First-principles data

Calculations on CdZn$_3$S$_2$Se$_2$ [Pmm2] with HLE17 yield a calculated minimum direct band gap of 2.139 eV.
With HSE06, we obtain for KNCO [R3m] a calculated minimum direct band gap of 5.990 eV.
Calculations on tin tetrahydride [C2/c] with evGW0@PBEsol yield a calculated minimum direct band gap of 8.106 eV.
Calculations on scheelite-type strontium tungstate with M05 yield a calculated minimum direct band gap of 7.175 eV.
With HSE06, we obtain for Ag5PO4F2 [Amm2] (+3% uniaxial strain along [100], other dimensions held) a calculated minimum direct band gap of 2.056 eV, a strain energy per atom of 3.663 meV per atom and a longitudinal stress in uniaxial tension (+) or compression (−) of 2.952 GPa.
With HSE06+D3(BJ), we obtain for GeH$_3$BCl$_5$AsSi [P2$_1$/m] (at p = 1 GPa) a calculated minimum direct band gap of 3.554 eV.
With r2SCAN, we obtain for Be2HgZnTeSe3 [Cm] (-0.8% biaxial strain in the (001) plane) a calculated minimum direct band gap of 1.000 eV.
Calculations on 2H-WTe2 [P63/mmc] (+1.5% uniaxial strain along [11-20]) with vdW-DF-C09 yield a calculated minimum direct band gap of 0.973 eV.